Calculated properties

Crystal	Space group	Theory	Result
tetragonal Cu3 In1 Sn4 Sr2	P-4m2	DFT (r2SCAN)	minimum copper–tin bond distance d<sub>min</sub> 2.58 Å; minimum indium–tin bond distance d<sub>min</sub> 2.83 Å; minimum strontium–tin bond distance d<sub>min</sub> 3.43 Å
Hf2PdAl2	P4/mbm	DFT (r2SCAN)	minimum palladium–aluminum bond distance d<sub>min</sub> 2.48 Å; minimum hafnium–aluminum bond distance d<sub>min</sub> 2.78 Å
gamma0-lithium magnesium orthosilicate	-	DFT (r2SCAN)	average net Bader charge per Li atom 0.90 e; average net Bader charge per Mg atom 1.75 e; average net Bader charge per Si atom 3.31 e; average net Bader charge per O atom -1.71 e
Nb3Sb(PO4)6	Pc	hybrid DFT (HSE06)	calculated E<sub>g</sub> (direct) 2.96 eV; calculated E<sub>g</sub>^SOC 2.89 eV; calculated minimum vertical band gap in the presence of SOC 2.95 eV
C16H17ClN2O3	P-1	hybrid DFT (HSE06)	calculated electronic band gap 2.95 eV
rhombohedral Li6 Nb1 O6 Tl1	R-3m	r2SCAN shifted to the HSE06 gap + SOC	lowest photon energy with direct absorption coefficient α<sub>dir</sub> ≥ 1 μm⁻¹ 4.46 eV; calculated offset of the absorption onset above the band gap 0.15 eV; lowest photon energy with direct absorption coefficient α<sub>dir</sub> ≥ 10 μm⁻¹ 4.61 eV; coefficient of direct absorption for 589 nm light 0.00 per μm; ideal solar conversion efficiency of a 0.5 micron thick PV cell without phonon-assisted absorption 0.0 %
orthorhombic Al1 Ga1 S3	Pnma	DFT (r2SCAN)	electron effective mass along b 0.23 m₀; electron effective mass along [100] 1.6 m₀; electron effective mass along c 2.7 m₀
Ca2Pt6BP	Pmmn	DFT (r2SCAN)	Ca 3d PDOS at E<sub>F</sub> (states/eV/Ca atom) 0.13; Pt 5d PDOS at E<sub>F</sub> (states/eV/Pt atom) 0.28; B 2p PDOS at E<sub>F</sub> (states/eV/B atom) 0.23; P 3p PDOS at E<sub>F</sub> (states/eV/P atom) 0.37
cubic Al2 Fe6 Y3	Im-3m	DFT (r2SCAN)	minimum iron–aluminum bond distance d<sub>min</sub> 2.55 Å; minimum yttrium–iron bond distance d<sub>min</sub> 2.88 Å
tetragonal Fe2 Mn1 Pd9	P4/mmm	DFT (r2SCAN)	formation energy per atom -0.23 eV atom⁻¹
triclinic Mn1 Np1 O5 Sr1	P-1	hybrid DFT (HSE06)	maximum absolute site-projected moment within Mn spheres 3.96 μ_B; maximum absolute site-projected moment within Np spheres 1.19 μ_B
tetragonal Ba1 Ni2 Zn9	I4<sub>1</sub>/amd	DFT (r2SCAN)	volume-normalized absorption cross section of a small nanosphere in water (400–700 nm) 15 μm²/μm³; volume-normalized absorption cross section of a small nanosphere in water (700–1350 nm) 4.7 μm²/μm³